Simulation summary

Crystal  Symmetry  Case  Theory  Shear elastic modulus [GPa]  Young's modulus of elasticity [GPa]
FeAlGe  P4/nmm, no. 129  -  r2SCAN  78  180
TiV2O6  Pmn21, no. 31  -  r2SCAN+U  106  272
Cu3Co9O16  C222, no. 21  -  r2SCAN+U  86  227
BaRh4Si4  I4/m, no. 87  -  r2SCAN  30.7  85.7
Mn3CAs  P-4m2, no. 115  -  r2SCAN  37  98
Mg2MnVO4  I-4m2, no. 119  -  r2SCAN+U  107  264
W2Be2C3  R-3m, no. 166  -  r2SCAN  279.3  651
Sc2In  P63/mmc, no. 194  -  r2SCAN  43  107
Zn2OS  I-42d  -  r2SCAN  39  104
NpBN  Cmcm, no. 63  no spin  r2SCAN  127  322
Y2BiSe  P63/mmc  -  r2SCAN  41  103
orthorhombic lanthanum chromite  -  -  r2SCAN+U  99  252
vanadium phosphorus trisulfide  Pnnm, no. 58  -  r2SCAN+rVV10  47  113
cobalt trifluoride  C2/c, no. 15  -  r2SCAN+U  34  78
Ba4Be4Si19  R3c  -  r2SCAN  59  141
Cs2IF  R-3m, no. 166  -  r2SCAN  6  16
Sr3LaMo3O12  P-1, no. 2  -  r2SCAN+U  54  141
FeNb11O12  I4/mmm  -  r2SCAN  142  358
Sr3Co2O5Br2  Imm2, no. 44  -  r2SCAN+U+rVV10  36  88
Sr2PbTeSe2  I4/mmm, no. 139  -  r2SCAN+rVV10  27  67
Ag3F8  P21/c, no. 14  -  r2SCAN+rVV10  16  41
Cr5HfNb6Se18  P-31m  -  r2SCAN  47  115
FeAlTeO6  P-421m, no. 113  -  r2SCAN  120  302
Cr2Se2S  Pna21  -  r2SCAN+rVV10  57  143